FeCoAl2 in Fm-3m, 10 GPa; EAM (force field); volume: 12 Å³/atom
HfCo2Cu in P4/mmm; r2SCAN; volume: 13 Å³/atom